cubic gallium antimonide GaSb (F-43m, cubic), interstitial beryllium at the 30° Shockley partial with an antimony core, Burgers vector 1/6⟨112⟩, line along ⟨110⟩, glide plane (111), core structure: glide set, with its core atoms paired along the line, one defect per 17.3 Å of line by r2SCAN -> nearest-neighbour distance of Be in the bulk, charge state 0 2.46 angstrom, q_Löwdin(Be), bulk, defect charge 0 1.31 e, bulk defect relaxation volume (q = 0) 4.2 Å3
Si, Bi–Ga complex (BiSi–GaSi), in its lowest form at each charge by DD-r2SCAN -> lowest principal elastic dipole moment at charge 0 (positive sign: defect expands the lattice) 10.7 eV, intermediate principal elastic dipole component, charge 0 (sign convention: positive = expansive) 11.0 eV, elastic dipole tensor, max. principal value (q = 0, > 0 for expansion) 11.0 eV